formula & space group & case & theory & remark & E$_{vac}$ − E$_{F}$ [eV] & measured \\
\hline
PtHfSi(010) & No. 62 & 5.9 Å film & DFT-r2SCAN & - & 4.61 & - \\
scandium monophosphide(11$\bar{2}$0) & No. 194 & 5.5 Å film & DFT-PBE & doubtful & 3.83 & - \\
Ag2CuSn & Pmn21 & (100) surface, 4.6 Å film & DFT-PBEsol & - & 4.53 & - \\
Ni$_{2}$CoSi$_{6}$(001) & No. 71 & 11.3 Å film & RPBE & - & 4.64 & - \\
InGaNSb & P3m1 & (11-20) surface, 5.8 Å film & DFT (LDA) & - & 4.74 & - \\
ordered Mo$_{0.5}$W$_{0.5}$Si$_{2}$(100) & No. 65 & 9.0 Å film & DFT-r2SCAN & - & 4.24 & - \\
ordered Hf$_{0.5}$Zr$_{0.5}$N(11$\bar{2}$0) & No. 187 & 6.3 Å film & DFT-PBEsol & - & 3.88 & - \\
ordered Nb$_{0.5}$Ta$_{0.5}$(100) & No. 65 & 6.5 Å film & DFT-PBE & - & 3.71 & - \\
rock-salt tin monophosphide(001) & - & 11.2 Å film & DFT-PBE & - & 4.49 & - \\
PtTaHfSe$_{6}$ & No. 8 & two-dimensional crystal, 1 layer & DFT (LDA) & doubtful & 4.89 & - \\
copper chromium disulfide(11$\bar{2}$0) & No. 160 & 3.5 Å film & DFT (LDA) & - & 4.88 & - \\
TaNbN2 & P-3m1 & (10-10) surface, 10.1 Å film & DFT-PBE & - & 3.30 & - \\
FeCoN & Pmn21 & (100) surface, 7.0 Å film & DFT-PBE & - & 4.62 & - \\
Al$_{2}$CuNi(100) & No. 44 & 4.1 Å film & DFT-PBEsol & - & 4.57 & - \\
fcc nickel(110) & - & 11.0 Å film & DFT (LDA) & - & 4.37 & work function = 5.04 eV (fcc, single crystal, (110) face, photoemission) \\
dicopper antimonide & - & slab model of the (001) surface, about 12 Å thick, with Sn for the outermost Sb & DFT-PBE & - & 4.34 & - \\
Ba$_{2}$Sb(100) & No. 139 & 10.6 Å film & DFT-PBE & - & 2.14 & - \\
TiHf$_{2}$C$_{3}$(001) & No. 139 & 13.5 Å film & DFT-PBEsol & doubtful & 4.11 & - \\
YTaGa6 & I4mm & (100) surface, 4.0 Å film & DFT-PBE & doubtful: the cells may differ in a second way, such as a distortion that only some of them made, so their differences needn't come from the stated change & 3.82 & - \\
hcp elemental cadmium(10$\bar{1}$1) & - & 14.3 Å film & DFT (LDA) & doubtful: the cells may differ in a second way, such as a distortion that only some of them made, so their differences needn't come from the stated change & 4.16 & Cd (P63/mmc): work function = 4.1 eV (average value) \\
HgCo$_{2}$Ti(110) & No. 225 & 6.4 Å film & DFT (LDA) & - & 4.88 & - \\
In$_{2}$BP$_{2}$As(100) & No. 119 & 7.6 Å film & DFT-PBE & - & 4.52 & - \\
NiLaBN(001) & No. 129 & 7.4 Å film & vdW-DF2 & - & 1.98 & - \\
PdAu2 & I4/mmm & (001) surface, 17.8 Å film & DFT (LDA) & - & 5.62 & - \\